First-principles data

Within r2SCAN, a dilute Mn impurity in MnZr15Si16 [C2, #5] is found to have a dopant solution energy of 0.45 eV, a solute misfit volume ΔV of -4.0 Å³ and a dopant–vacancy binding energy of 0.17 eV. Within r2SCAN, a dilute Ge solute in Ti16GeSi31 [C2] is found to have a dopant solution energy of 0.32 eV, a dopant ΔH_sol at saturation of 0.32 eV, a solute misfit volume ΔV of 2.6 Å³ and a dopant–vacancy binding energy of 0.15 eV.